Computed values

We ran HSE06 hybrid DFT on the (101) surface of Sr2Cu in I4/mcm (5.1 Å film) and found that its calculated E_g is 0.0 eV.
When Co₂NiAl₃ (112̄0) in P3m1, trigonal (4.0 Å film) is calculated with HSE06 hybrid DFT, the calculated E_g is 0.0 eV.
When Sc₄OsCl₄ (110) in C2/c, monoclinic (15.9 Å film) is calculated with OFR2, the calculated E_g is 0.8 eV.
When MgZrRh (001) in Pnma, orthorhombic (4.1 Å film) is calculated with HSE06 hybrid DFT, the calculated E_g is 0.0 eV.
When TiTaMo₂ (001) in Cmcm, orthorhombic (6.7 Å film) is calculated with DFT (PBEsol), the calculated E_g is 0.0 eV.
We ran HSE06 hybrid DFT on M'-type YbTaO₄ (010) (5.3 Å film) (remark: 4f levels left out) and found that its calculated E_g is 6.4 eV.
We ran r²SCAN+SOC on Zr₅GaSn₂ (100) in I4/mcm, tetragonal (11.1 Å film) and found that its calculated E_g is 0.0 eV.
We ran DFT (PBEsol) on Cd₂ZnS₃ in Pmn2₁, orthorhombic and found that its calculated E_g is 1.2 eV.
We ran r2SCAN meta-GGA on MnPtAl in P6₃/mmc, hexagonal and found that its calculated E_g is 0.0 eV.
We ran r²SCAN+D3(BJ) on Zr2TiSe6 in C2/m and found that its calculated E_g is 0.3 eV.
When Zn6GeO8 in Fm-3m is calculated with PBE0, the calculated E_g is 3.8 eV.
When AlIn2B3P3Sb3 in P31m is calculated with HSE06 hybrid DFT, the calculated E_g is 1.1 eV.